1. first transition state in the aqueous cleavage of the Hf-O bond of Hf(OSiH3)2(OH)-OSiH3 (a cluster model of a silicate of Hf) by HCl, 3 further explicit waters, etchant at 1 mol/L, its parts already together, a path on which the metal first binds the new group; at this point: Hf-Cl forms: ωB97M-V/SMD//B3LYP-D4 Wiberg bond index (WBI) for the Hf-O bond to the departing group 0.77, IAO partial charge of the central Hf 1.70 e, net atomic charge of the leaving O from IAO population analysis -0.95 e, Wiberg bond index of the forming Hf–Cl bond 0.14